Calculated properties

| formula | system | functional | remark | result |
|---|---|---|---|---|
| low-cristobalite SiO$_2$ (101) facet terminated by single silanols at 4.9/nm² | O atom (in C7H9O2Si; bonded to H and Si; accepting an H bond from O, donating an H bond to O) of the adsorbed product of the step O-SiPh(OMe)2* + H2O → O-SiPh(OH)(OMe)* + MeOH (earlier: SiPh(OMe)3 binds at O-H and loses OMe as MeOH), coverage 0.61 per nm² | r²SCAN+rVV10 | the product may have lower forms | bond length O-H 0.97 Å; bond length O-Si 1.64 Å; hydrogen-bond length from H to its acceptor (accepted from O) 1.80 Å; hydrogen-bond length from H to its acceptor (donated to O) 2.04 Å; height above the adsorbate-free surface's top heavy atom 1.3 Å |
| clean (110) surface of NiAl | O atom (bonded to H and O) of intact adsorbed H2O2, coverage 1.08 per nm² | r²SCAN+rVV10 | at best metastable, as a reacted form is lower | bond length O-H 0.99 Å; bond length O-O 1.48 Å; height above the adsorbate-free surface's top heavy atom 2.9 Å |
| Ir(111) with one fcc-bound O atom per four top-layer Ir atoms (2×2 periodicity) | O atom (bonded to H and C, and to Ir of the surface; donating an H bond to O) of intact adsorbed iPrOH, coverage 0.98 per nm² | r²SCAN+rVV10 | - | bond length O-H 0.97 Å; bond length O-C 1.47 Å; bond length O-Ir (to the surface) 2.18 Å; hydrogen-bond length from H to its acceptor (donated to O) 2.22 Å; height above the adsorbate-free surface's top heavy atom 0.9 Å |
| hydroxylated m-HfO$_2$($\bar{1}$11) with terminal and bridging OH coverages of 2.3 and 2.3 nm⁻² | surface O atom (bonded to 2 H and Hf; donating an H bond to F; 0.2 Å above the adsorbate-free surface's top heavy atom) beside intact adsorbed hexafluorobutadiene, coverage 0.76 per nm² | r²SCAN+rVV10 | a bond of the surface opens | bond length O-H 0.97 Å; bond length O-Hf 2.28 Å; hydrogen-bond length from H to its acceptor (donated to F) 1.89 Å |
| a-InGaZnO$_4$ (6.9 OH/nm²) | surface O atom (bonded to H and Ga, and to Zr of the adsorbate; 0.9 Å below the adsorbate-free surface's top heavy atom) beside intact adsorbed Zr(NMe2)4, coverage 0.86 per nm² | r²SCAN+rVV10 | one small patch, and a learned potential made the glass; the surface is metastable, as it has a lower form; at best metastable, as a reacted form is lower | bond length O-H 0.96 Å; bond length O-Ga 1.98 Å; bond length O-Zr (to the adsorbate) 2.20 Å |
| clean (0001)-oriented α-Al$_2$O$_3$ surface | surface O atom (bonded to H and 3 Al; donating an H bond to O; 0.1 Å below the adsorbate-free surface's top heavy atom) beside reacted CF3COOH (split into C2F3O2 (on Al) and H (on O)), coverage 0.73 per nm² | r²SCAN+rVV10 | other products may be lower | bond length O-H 0.99 Å; shortest bond length O-Al 1.81 Å; longest bond length O-Al 2.03 Å; hydrogen-bond length from H to its acceptor (donated to O) 1.66 Å |
| hydroxyl-covered m-ZrO$_2$($\bar{1}$11) with terminal OH at 2.3/nm², bridging OH at 2.3/nm² and H$_2$O at 2.3/nm² | surface O atom (bonded to H and Zr; accepting 2 H bonds from O; 0.3 Å below the surface's top heavy atom; one of 3 alike) | r²SCAN+rVV10 | - | bond length O-H 0.96 Å; bond length O-Zr 2.11 Å; shortest hydrogen-bond length from H to its acceptor (accepted from O) 1.65 Å |
| AlN(10-10), with one OH on each top Al and one H on each top N | surface O atom (bonded to H and Al, and to Mo of the adsorbate; level with the adsorbate-free surface's top heavy atom) beside the adsorbed product of the step O-H* + MoO2Cl2 → O-MoO2Cl* + HCl, coverage 1.08 per nm² | r²SCAN+rVV10 | the surface is metastable, as it has a lower form; the product may have lower forms | bond length O-H 0.97 Å; bond length O-Al 1.75 Å; bond length O-Mo (to the adsorbate) 2.47 Å |
| bare Rh(111) surface | O atom (bonded to H and C, and to Rh of the surface; donating an H bond to O) of intact adsorbed acetylacetone (enol), coverage 1.01 per nm² | r²SCAN+rVV10 | - | bond length O-H 1.01 Å; bond length O-C 1.40 Å; bond length O-Rh (to the surface) 2.33 Å; hydrogen-bond length from H to its acceptor (donated to O) 1.62 Å; height above the adsorbate-free surface's top heavy atom 2.3 Å |
| bare W(110) surface | O atom (bonded to H and C, and to W of the surface) of intact adsorbed MeOH, coverage 0.88 per nm² | r²SCAN+rVV10 | - | bond length O-H 0.97 Å; bond length O-C 1.45 Å; bond length O-W (to the surface) 2.22 Å; height above the adsorbate-free surface's top heavy atom 2.3 Å |
| Si0.5Ge0.5(100), with OH on each dimer's Si and H on its Ge, on alternate sides of the row | surface O atom (bonded to H and Si; level with the surface's top heavy atom; one of 4 alike) | r²SCAN+rVV10 | one random arrangement of the alloy | bond length O-H 0.96 Å; bond length O-Si 1.66 Å |
| Ru(0001), with a quarter layer of O in hcp hollows (2×2) | O atom (bonded to H and C, and to Ru of the surface; donating an H bond to O) of intact adsorbed iPrOH, coverage 0.99 per nm² | r²SCAN+rVV10 | - | bond length O-H 0.97 Å; bond length O-C 1.47 Å; bond length O-Ru (to the surface) 2.19 Å; hydrogen-bond length from H to its acceptor (donated to O) 2.26 Å; height above the adsorbate-free surface's top heavy atom 1.0 Å |